Computed values

free-standing rhombohedral (R3) HfO<sub>2</sub>(111) slab with 5 cation layers, indexed on a 5.1 × 5.1 × 5.1 Å cell, 1×2 cell, with 1 × (O²⁻ added on the positive face and O²⁻ taken off on the negative face) per 88 Å² cell, faces named by its polarization as cut; LDA on r²SCAN+rVV10 geometries (remark: not checked against measurements; the film left that phase as it relaxed, and what it became depends on the search; rough, as the bare film leaves this phase); energy change from the bare film (per pair of charges put on the faces, negative if favorable): -1.031 eV
a free-standing (001) film of 2 cation layers cut from polar orthorhombic (Pca21) Hf0.5Zr0.5O2, polar axis c, Hf and Zr in alternate planes, with 2 H2O taken up on each face and 1 × (H⁺ taken off on the positive face and H⁺ added on the negative face) per 26 Å² cell; r²SCAN on r²SCAN+rVV10 geometries (remark: not checked against measurements; rough, as the bare film leaves this phase); energy change from the bare film (per cell, taking up H2O, negative if favorable): -5.266 eV
slab model of the orthorhombic Pca21 ZrO<sub>2</sub> (001) surface (free-standing, 12 cation layers), c-axis polarization, per 27 Å² cell: 1 extra F⁻ on the positive side, 1 F in place of O on the negative side; PBEsol on r²SCAN+rVV10 geometries (remark: not checked against measurements; rough, as the bare film leaves this phase); energy change from the bare film (per pair of charges put on the faces, taking up HF and giving off H2O, negative if favorable): -1.697 eV